Simulation summary

When Al on Hf's site next to N on O's site in HfO2 (Pca21) (charge -1, spin 1/2, on the O site with 3 Hf at a mean 2.10 Å, about C1 symmetry, nucleus: O with 3 Hf at 2.04 to 2.14 Å, 2.88 Å from the atom with the most spin) is calculated with r²SCAN on HSE06 geometries (remark: the electron may be partly the host's own), the ¹⁷O quadrupolar coupling constant CQ is 1.80 MHz and the Voronoi spin population of the atom is 0.019 electrons.

When the band of the Si-O stretch of O bonded to Hf and Si (one mode per cell) at the reacting site after the step Hf-O-H* + Ti(OMe)4 → Hf-O-Ti(OMe)3* + MeOH (earlier: HfCl4 binds at O-H and loses Cl as HCl, then H2O replaces the grafted group's Cl with OH, releasing HCl (three times)) on hydroxylated (101) face of α-cristobalite SiO2 with 4.9 OH nm⁻² present as single silanols (cell area 1.6 nm²) is calculated with DFT (PBEsol) (remark: not checked against measurements; the product may have lower forms), the IIR per cell (E ⊥ surface) is 250 km/mol.